Computed values

the near-interfacial P_Si defect with H incorporated in SiO2-on-Si(001) (in the silicon, 2.7 Å away from interface 1) was studied in HSE06 (remark: one site in one model; includes a wider rearrangement of the stack; not checked against measurements), where its BE w.r.t. interstitial H at 7.1 Å into Si (BE > 0 if bound, EF = E_VBM of Si) equals 1.03 eV, its hydrogen binding energy relative to its interstitial position 7.1 Å into the silicon (Fermi energy at the centre of the Si band gap, positive if favourable) equals 2.15 eV and its BE vs. interstitial H at depth 7.1 Å in Si (EF at Si CB edge, positive = bound) equals 2.09 eV.